Q: What does DFT (PBEsol) give for the (010) face of ordered Sb₂S₁.₅Te₁.₅ in Cm (4.1 Å film)?
A: The mean NN distance is 2.546 angstrom, the extent of the slab's atomic coordinates along the surface normal is 4.454 angstrom and the shortest interatomic distance d_min is 2.405 angstrom.

Q: What does PET-OMat-S+D3(BJ) (machine-learned potential) give for ordered Sc₀.₇₅Al₀.₂₅N in P2₁/m?
A: The atomic volume is 10.5 Å³/atom.